Computed values

At the DD-PBE0 on HSE06 geometries level, Cd on Ge's site in rutile GeO2 [P42/mnm] (charge -1, spin 1/2, about D2h symmetry, nucleus: Ge with 6 O at 1.79 to 1.93 Å, 3.48 Å from the atom with the most spin, mean of 4 alike) shows a nuclear quadrupole coupling constant CQ of ⁷³Ge of 41.4 MHz and an integrated spin magnetization in the atom's Voronoi volume of 0.000 electrons.